SevenNet-l3i5 (machine-learned potential) run on Ti6Sn2O (Fm-3m), neutral V_{Sn} center, 36-atom supercell, referenced to the pure elements finished: formation energy E_f = 2.98 eV